According to DFT (r2SCAN), a Zn atom (bonded to 5 O; 2.49 Å from the defect) at interstitial H (charge +1; as a hydroxyl; nearest metals Zn at 2.5 Å, In at 2.5 Å, In at 2.6 Å, Ga at 2.7 Å and In at 3.1 Å) in amorphous In-Ga-Zn oxide (In:Ga:Zn = 2:1:1) (remark: not checked against measurements; a learned potential made the glass; without the cell's charged background, about 0.2 eV higher per unit of positive charge; with the core hole its sign may differ) has an initial-state Zn 1s core-level binding energy shift relative to the Zn average in the defect-free film of -0.28 eV and a Zn 1s binding energy shift without final-state effects, relative to the same atom in the absence of the defect of 0.02 eV. According to r2SCAN+rVV10, an isolated slab with 6 metal-atom layers built from bulk P21/c HfO$_{2}$ in the (100) orientation (with 1 adsorbed HF per face in a 27 Å² surface unit cell) (remark: not checked against measurements) has an ECN of cation layer 1 from each surface, averaged over the two sides of 5.8, an ECN of cation layer 2 from each surface, averaged over the two sides of 6.7 and an ECN of cation layer 3 from each surface, averaged over the two sides of 6.8.